First-principles data

At the harmonic transition-state theory on RPBE//rev-vdW-DF2 level, the reaction SiClF* → SiCl* + F* on Ni-terminated δ-Ni2Si(100) (axes b < a < c) shows a log10 of the forward rate constant in s⁻¹ at 200 °C of 2.4, a log10 of the forward rate constant in s⁻¹ at 300 °C of 4.2, a log10 of the forward rate constant in s⁻¹ at 400 °C of 5.5 and a log10 of the reverse rate constant in s⁻¹ at 300 °C, per site at unit coverages of 6.5.